Calculated properties

According to harmonic transition-state theory on optB88-vdW//rev-vdW-DF2, *RhF₆ → *RhF₅ + *F on NH*-precovered Rh(111), 6.0 NH* nm⁻² (A = 1.01 nm²) (remark: the same calculation in rev-vdW-DF2 missed its lab check on clean surfaces' barriers; the layer rearranges into a higher form than its reference, and a lower one may exist; any barrier to entering the layer is left out; may be too fast, as any rise to the separated fragments isn't counted) has a log₁₀ of the reaction probability per gas-surface collision at 300 °C, without blocking by the layer of 0.0.
According to harmonic transition-state theory on rev-vdW-DF2, the surface reaction N₂H₄(ads) → 2 NH₂(ads) on Ir(111) with CH₂CHCH₂ preadsorbed at a coverage of 2.9 nm⁻² (A = 1.03 nm²) (remark: this method missed its lab check on clean surfaces' barriers; the layer rearranges into a higher form than its reference, and a lower one may exist; any barrier to entering the layer is left out) has a log₁₀ of the reaction probability per gas-surface collision at 300 °C, without blocking by the layer of 0.0.
At the harmonic transition-state theory on RPBE//rev-vdW-DF2 level, the decomposition of *HCOOH to *HCO and *OH on C₆H₆-modified Mo(110) (C₆H₆ coverage 1.7 nm⁻²) (A = 1.75 nm²) (remark: any barrier to entering the layer is left out) shows a log₁₀ of the reaction probability per gas-surface collision at 300 °C, without blocking by the layer of -1.2.
According to harmonic transition-state theory on optB88-vdW//rev-vdW-DF2, the reaction Ru(CH2CHCHCH2)(PhEt)* → Ru(CH2CHCHCH2)* + PhEt* on Ru(10-15) precovered with 1.2 PhEt per nm² (1.69 nm² cell, PhEt: ethylbenzene) (remark: the same calculation in rev-vdW-DF2 missed its lab check on clean surfaces' barriers; the barrier may be too high, as the path starts above the reactants' lowest state; the saddle has no imaginary mode on a rigid slab; may be too fast, as any rise to the separated fragments isn't counted) has a log₁₀ of the reaction probability per gas-surface collision at 300 °C, without blocking by the layer of 0.0.
According to harmonic transition-state theory on optB88-vdW//rev-vdW-DF2, the cleavage of SiH₃N(CH₃)₂* into SiH₂N(CH₃)₂* and H* on the (111) face of Ni/Si-terminated NiSi predosed with 1.9 acac per square nanometre (1.54 nm² cell, acac: acetylacetonate) (remark: the same calculation in rev-vdW-DF2 missed its lab check on clean surfaces' barriers; the saddle has no imaginary mode on a rigid slab; may be too fast, as any rise to the separated fragments isn't counted) has a log₁₀ of the reaction probability per gas-surface collision at 300 °C, without blocking by the layer of -2.3.
According to harmonic transition-state theory on r2SCAN+rVV10//rev-vdW-DF2, bond scission in Si₂Cl₆* giving SiCl₂SiCl₃* + Cl* on Si-terminated tetragonal MoSi₂(112) after adsorption of an additional 16.9 Si atoms nm⁻² (A = 1.24 nm²) (remark: the same calculation in rev-vdW-DF2 missed its lab check on clean surfaces' barriers; the layer has a lower arrangement that the search missed; the surface itself rearranges; counts from the reactant's rearranged layer; DFT didn't follow the whole path; may be too fast, as any rise to the separated fragments isn't counted) has a log10 γ at 300 °C, γ = reaction probability per gas-surface collision of -1.5.